At the HSE06 level, Sr2LaNpO6 (P2_1/c) shows a calculated energy band gap of 3.22 eV.

According to HSE06, Y4SbAs2P (P2/m) has a calculated energy band gap of 0.00 eV.